Computed values

## bare (100) face of W, one impact of a neutral 15 eV He atom, incident along the normal, on a line that passes 1.21 Å from W at the top and 1.58 Å from W at the top, slab at 0 K
DFT (r2SCAN) results
remark: not checked against measurements; one trajectory, not a mean; too near zero to tell its sign
lasting energy change (of the relaxed slab and whatever left it, at rest, over the untouched slab and the free projectile): 0.00 eV

## Si(100)-2×1 fully covered by Br-Si-Si-Br dimers, one impact of a neutral 15 eV Ar atom, incident along the normal, aimed at a point 0.1 Å from the middle of the widest gap between the top atoms, on a line that passes 1.90 Å from Si 1.2 Å below the top and 0.15 Å from Si 2.5 Å below the top, slab at 0 K
PBEsol on r2SCAN geometries results
remark: not checked against measurements; a longer run might end differently; one trajectory, not a mean; too near zero to tell its sign
lasting energy change (of the relaxed slab holding the Ar and whatever left it, at rest, over the untouched slab and the free projectile): -0.05 eV

## fluorinated monoclinic HfO2(-111) with 18.3 × 10¹⁴ F atoms/cm², one impact of a neutral 25 eV Ar atom, incident along the normal, on a line that passes 1.14 Å from F 1.0 Å above the top and 1.30 Å from Hf 0.5 Å below the top, slab at 0 K
RPBE on r2SCAN geometries results
remark: not checked against measurements; one trajectory, not a mean; too near zero to tell its sign
lasting energy change (of the relaxed slab and whatever left it, at rest, over the untouched slab and the free projectile): -0.15 eV